With VASP (PBEsol), we obtain for BP grown at 1100 °C (anion share 0.5) with Be at a doping level of 10^19 cm⁻³ a log10 of the p-type carrier density in 1/cm³ of 18.87, a log10 of the solubility limit in cm⁻³ of 19.55 and a chemical potential excess over saturation of -0.233 eV. With r²SCAN+rVV10, we obtain for Hg₂BeF₆ in I-42m, no. 121 an average volume per atom of 13.2 Å3/atom.